Calculated properties

crystal; symmetry; method; c_V(298 K) [kJ/(kg K)]
FeBa3SbO7; I4mm; r2SCAN+U; 0.356
InCu2BS4; I-4; r²SCAN; 0.447
orthorhombic ZnSiN2; Pna21; r²SCAN; 0.516
Ni9ZnO10; P-1; r2SCAN+U; 0.537